Calculated properties

With TM, we obtain for Zr2HfS2Te3Se (Cm) (remark: doubtful: it includes the strain energy of another functional's geometry) an energy of mixing from HfZr2S2Se4 and HfZr2S2Te4 in the Cm structure of 4.951 meV/atom.
Calculations on HfZr2S2Te2Se2 (Cm) with HSE06+D3(BJ) (remark: doubtful: it includes the strain energy of another functional's geometry) yield an energy of mixing from HfZr2S2Se4 and HfZr2S2Te4 in the Cm structure of 6.148 meV/atom.